First-principles data

According to r²SCAN+rVV10, the (210) surface of TbBi (space group Pm-3m) (remark: perhaps lowered by a distortion) has an E_surf of 0.7 J m-2.